Computed values

crystal & case & functional & remark & result \\
\hline
acid–base equilibrium [Fe(OH)(H$_{2}$O)$_{5}$]²⁺ ⇌ H⁺ + [Fe(OH)$_{2}$(H$_{2}$O)$_{4}$]⁺ in aqueous medium & - & PBE0-D3(BJ)/SMD//B3LYP-D4 with no outer waters and a literature proton hydration energy & the same calculation in ωB97M-V/SMD missed its lab check; the method's mean absolute error on like measurements is 4.1 log units & pK_a at 25 °C 2.2 \\
gaseous GaCl3(NCMe) & name: (acetonitrile)trichlorogallium & ωB97M-V//ωB97X-D3(BJ) & - & cation energy change on optimisation from the neutral molecule's geometry -0.84 eV \\
AlMe2Cl adsorbed on β-Si3N4(0001) with 6.0 F and 6.0 NH per nm² & non-dissociative adsorption, θ = 0.67 nm⁻² & RPA@PBEsol//r2SCAN+rVV10 & not checked against measurements; counts from the monomer, though the vapour can be largely dimers & adsorption energy E$_{ads}$ (negative = exothermic) -0.69 eV \\
bare TiN(100) & reaction MoF6 → MoF5* + F* at a full inhibitor layer of acetylacetone (enol) (bound by Hacac → C5H7O2* + ½ H2; 3.4 per nm²), 1.78 nm² cell & optB88-vdW//r2SCAN+rVV10 & not checked against measurements; a product has no bond to the surface, and might desorb; its electronic state is in doubt & energy of the adsorbed products relative to the separated reactants -2.30 eV \\